Computed values

zinc selenate (ZnSeO<sub>4</sub>) (P2/c, #13), (001) facet, 7.2 Å slab / PBE (remark: doubtful: the cells may differ in a second way, such as a distortion that only some of them made, so their differences needn't come from the stated change) / surface formation energy: -0.17 J/m^2
titania (TiO<sub>2</sub>) (Pnma, #62), (010) facet, 3.8 Å slab / PBE+U / surface formation energy: 0.40 J/m^2 [measured: TiO2 (rutile, P42/mnm): mean surface energy = 2.2 J/m² (calorimetry)]
Hf3CoPd2Ge3 (Amm2), (010) surface, 11.8 Å film / LDA (remark: doubtful: it includes the strain energy of another functional's geometry) / surface formation energy: 2.43 J/m^2
Cd2SSe (P3m1), (11-20) surface, 10.5 Å film / MACE-MPA-0 (machine-learned potential) / surface formation energy: 0.24 J/m^2
(11-20)-oriented Ga1 N2 Sc1 surface (P3m1, #156), 5.0 Å slab / LDA (remark: doubtful: it includes the strain energy of another functional's geometry) / surface formation energy: 1.73 J/m^2
(100)-oriented alpha-cristobalite-like carbon dioxide surface, 6.0 Å slab / r2SCAN / surface formation energy: -0.63 J/m^2
(010)-oriented Hg1 La2 Pb1 Si2 surface (Imm2, #44), 9.1 Å slab / rev-vdW-DF2 (remark: doubtful: it includes the strain energy of another functional's geometry) / surface formation energy: 0.77 J/m^2
(001)-oriented Au1 Bi2 Pd1 Sn6 surface (P2, #3), 17.6 Å slab / PBEsol / surface formation energy: 0.44 J/m^2